hexagonal gallium mononitride, Ir dopant on a Ga site (Ir_Ga), charge -1, spin 3/2, about C3v symmetry, nucleus: N with 3 Ga at 1.90 Å and 1 Ir at 2.11 Å, 2.11 Å from the atom with the most spin by HSE06 -> isotropic hyperfine parameter A_iso of ¹⁴N 4.72 MHz, axial part b of the ¹⁴N hyperfine interaction (A∥ = a_iso + 2b) 1.02 MHz, e²Qq/h (¹⁴N) 0.01 MHz, local spin population from Voronoi analysis 0.150 electrons, s-orbital spin population in the atom's PAW sphere 0.005 electrons, net p-electron spin within the atom's projector augmented-wave sphere 0.066 electrons